La2CoAg (P21/m), (110) surface, 10.3 Å film; LDA (remark: doubtful: it includes the strain energy of another functional's geometry); surface energy per unit area 1.06 J m-2
monoclinic Au3Zn8 intermetallic (C2/m); PET-OMat-S (machine-learned potential); formation energy per atom -0.16 eV/atom
orthorhombic BeCdSe2 (beryllium cadmium selenide) (Pmn2_1), (100) surface, 11.7 Å film; HSE06; surface energy per unit area 0.27 J m-2
tetragonal MoPtNi2 intermetallic (I4/mmm), (100) surface, 9.3 Å film; mBEEF (remark: doubtful: it includes the strain energy of another functional's geometry); surface energy per unit area 2.55 J m-2
orthorhombic YSc2N3 (yttrium scandium nitride) (Cmcm), (100) surface, 11.4 Å film; PBEsol; ionisation energy 3.41 eV
trigonal Rh2In2Sn intermetallic (P-3m1); PET-OMAD-S (machine-learned potential); formation energy per atom -0.44 eV/atom
hexagonal Co12CuPd3 intermetallic (P-6m2); PET-OMat-S (machine-learned potential); elastic modulus C44 63.91 GPa; largest normal-mode wavenumber at the simulation cell's Brillouin-zone center 320.0 cm-1; enthalpy of mixing ΔH_mix from the P-6m2 end members Co3Cu and Co3Pd -6.828 meV/atom; VRH Poisson's ratio 0.305; speed of sound (longitudinal, polycrystalline) 5.422 km/s; polycrystalline shear wave velocity 2.871 km/s
trigonal MgZrSb2 (magnesium zirconium antimonide) (P-3m1), (10-10) surface, 10.6 Å film; r2SCAN+SOC (remark: doubtful: it includes the strain energy of another functional's geometry); surface energy per unit area 0.81 J m-2